First-principles data

| Formula | Space group | System | Theory | Remark | Result |
|---|---|---|---|---|---|
| CuAu-I ordered GaInAs2 | - | Ti-on-Ga substitution (TiGa), chemically ordered alloy, most stable configuration at every charge state | HSE06 | not checked against measurements | lowest principal value of the elastic dipole (positive if it expands the crystal) (charge +1, Fermi level at the valence band top) -0.9 eV; middle principal value of the elastic dipole (positive if it expands the crystal) (charge +1, Fermi level at the valence band top) 2.9 eV; highest principal value of the elastic dipole (positive if it expands the crystal) (charge +1, Fermi level at the valence band top) 2.9 eV |
| w-AlN | - | interstitial Cr (Cr_i), at the lowest point of the migration energy curve | GGA-PBEsol | a rival form or path lies close; the supercell may bias an open shell's anisotropy; not checked against measurements | lowest principal value of the elastic dipole (positive if it expands the crystal) (charge +3, Fermi level at the valence band top) 5.4 eV; middle principal value of the elastic dipole (positive if it expands the crystal) (charge +3, Fermi level at the valence band top) 6.3 eV; highest principal value of the elastic dipole (positive if it expands the crystal) (charge +3, Fermi level at the valence band top) 24.2 eV |
| MnP-type NiSi | Pnma | Mg-on-Ni substitution (MgNi) | RPBE | not checked against measurements | lowest principal value of the elastic dipole (positive if it expands the crystal) 9.3 eV; middle principal value of the elastic dipole (positive if it expands the crystal) 11.1 eV; highest principal value of the elastic dipole (positive if it expands the crystal) 11.3 eV |
| theta-Al2O3 | C2/m | interstitial Cu, in the lowest form on its migration path | GGA-PBEsol | not checked against measurements | lowest principal value of the elastic dipole (positive if it expands the crystal) (charge +1, Fermi level at the valence band top) 10.1 eV; middle principal value of the elastic dipole (positive if it expands the crystal) (charge +1, Fermi level at the valence band top) 11.5 eV; highest principal value of the elastic dipole (positive if it expands the crystal) (charge +1, Fermi level at the valence band top) 19.2 eV |
| wurtzite GaN | - | interstitial Co (Co_i), at the lowest point of the migration energy curve | HSE06 | the supercell may bias an open shell's anisotropy; not checked against measurements | lowest principal value of the elastic dipole (positive if it expands the crystal) (charge +2, Fermi level at the valence band top) 8.9 eV; middle principal value of the elastic dipole (positive if it expands the crystal) (charge +2, Fermi level at the valence band top) 16.8 eV; highest principal value of the elastic dipole (positive if it expands the crystal) (charge +2, Fermi level at the valence band top) 16.8 eV |
| ZnGaInO4 | P2/m | Ga–O complex (Ga_Zn–O_i), chemically ordered cations, lowest-energy relaxed structure in each charge state | DD-r²SCAN | the pair may not be bound; not checked against measurements | lowest principal value of the elastic dipole (positive if it expands the crystal) (charge +1, Fermi level at the valence band top) 9.9 eV; middle principal value of the elastic dipole (positive if it expands the crystal) (charge +1, Fermi level at the valence band top) 11.5 eV; highest principal value of the elastic dipole (positive if it expands the crystal) (charge +1, Fermi level at the valence band top) 19.4 eV |
| theta-TaN | - | Cl-on-N substitution (ClN) | r²SCAN | not checked against measurements | lowest principal value of the elastic dipole (positive if it expands the crystal) 18.4 eV; middle principal value of the elastic dipole (positive if it expands the crystal) 18.4 eV; highest principal value of the elastic dipole (positive if it expands the crystal) 21.7 eV |
| zinc-blende InP | - | In-site vacancy (VIn), most stable geometry for each charge state | HSE06 | - | lowest principal value of the elastic dipole (positive if it expands the crystal) (charge -2, Fermi level at the valence band top) -8.9 eV; middle principal value of the elastic dipole (positive if it expands the crystal) (charge -2, Fermi level at the valence band top) -5.3 eV; highest principal value of the elastic dipole (positive if it expands the crystal) (charge -2, Fermi level at the valence band top) -5.3 eV |